Mg4AlSn in No. 123, Zn incorporated on the Al sublattice, 1 in every 4 substituted by HSE06 (remark: doubtful: it includes the strain energy of another functional's geometry) => substitutional energy -0.09 eV